Simulation summary

We ran rev-vdW-DF2 on an ordered monolayer of the amine C12H27N (R-NH2 → RNH2*, R = dodecyl) on clean (110) facet of NiAl (1-molecule cell, 4.33 molecules/nm²) and found that its number of gauche bonds in the tails is 0 per cell, its mean number of bonds to the surface is 1 per molecule and its bond length from the molecule's N to the surface's Al is 2.14 Å.
We ran rev-vdW-DF2 on an ordered monolayer of the amine C4H11N (R-NH2 → RNH2*, R = butyl) on clean (100) facet of TiN (1-molecule cell, 3.74 molecules/nm²) and found that its number of gauche bonds in the tails is 0 per cell, its mean number of bonds to the surface is 1 per molecule and its bond length from the molecule's N to the surface's Ti is 2.36 Å.